Calculated properties

We ran HSEsol on P substituting for Se (site 4 of 4) in Ta3MnSe8 in Imm2 (1 in 16) (remark: not the ground state) and found that its net spin magnetization integrated over the cell is 7.129 Bohr magnetons and its maximum local spin moment is 3.607 Bohr magnetons.

When Ga-site Sn in Al2 As1 Ga1 Sb2 in #119 (1 in every 5 substituted) is calculated with hybrid DFT (HSE06), the calculated largest energy gap near the Fermi level is 0.908 eV and the calculated energy gap between occupied and unoccupied states is 0.000 eV.

When Al2 N1 Y6(111) in #225 (16.4 Å thick film) is calculated with DFT (r2SCAN), the mean distance to the closest neighbouring atom is 2.575 Å, the geometric slab thickness excluding atomic radii is 14.00 Å and the shortest interatomic distance is 2.336 Å.

We ran hybrid DFT (HSE06) on Ga-site Zn (site 2 of 2) in Ga3 In4 Sb7 in #119 (1 in every 6 substituted) (remark: doubtful: it includes the strain energy of another functional's geometry) and found that its substitution energy E_sub is 0.63 eV.

We ran r²SCAN+rVV10 on the (10-11) surface of Ta7Ni6 in R-3m (4.2 Å film) and found that its E_vac − E_F is 4.39 eV.

When Ca2 Pd1 Rh1 Sn4 in #38 is calculated with DFT (r2SCAN), the lattice parameter a is 7.502 Å, the b is 4.392 Å and the cell parameter along the c axis is 11.02 Å.

We ran DFT (r2SCAN) on a film with its surfaces parallel to the (100) planes of Al1 Ga1 La1 Zn2 (approximately 10 Å in thickness, {100}-oriented in the parent tetragonal frame, lead in place of the outermost aluminum) and found that its E_vac − E_F is 3.86 eV.

We ran r²SCAN+SOC on In3 Sn1(111) in #221 (13.6 Å thick film) (remark: doubtful) and found that its N(E) within ~0.2 eV of E_F is 0.520 states/eV per atom.

When Ta2Mo2S7Se in Cm is calculated with rev-vdW-DF2, the E_f is -1.07 eV per atom.

When Sn-site Pb (6-fold site) in Ir2 Pd1 Sn4 in #166 (1 in every 16 substituted) is calculated with DFT (r2SCAN), the lattice parameter a is 4.217 Å, the cell parameter along the c axis is 28.25 Å, the average distance from the dopant site to its 6 nearest neighbors is 2.858 Å and the relative change in mean atomic volume is 0.601 %.

We ran DFT (r2SCAN) on CsRb3Au4O4 in Imm2 and found that its electron effective mass is 0.37 m0.

When a (100) film of AuIn3 (about 10 Å thick) is calculated with DFT (PBEsol), the E_vac − E_F is 4.03 eV.

When Ba1 Bi1 Li1(100) in #129 (14.9 Å thick film) is calculated with WC (remark: doubtful: it includes the strain energy of another functional's geometry), the surface energy per unit area is 0.70 J/m².

We ran DFT (r2SCAN) on Bi1 Cs1 I6 In1 Rb1 in #146 and found that its volume per atom is 49.2 A^3/atom.

We ran LAK on Bi-site Sn (site 2 of 3) in Bi2 Te1 in #164 (1 in every 24 substituted) (remark: doubtful: it includes the strain energy of another functional's geometry) and found that its substitution energy E_sub is -0.15 eV.

We ran HSE06+D3(BJ) on In-site Pb (site 2 of 5) in Ga1 In5 Se6 in #156 (1 in every 20 substituted) (remark: doubtful: it includes the strain energy of another functional's geometry) and found that its substitution energy E_sub is 1.68 eV.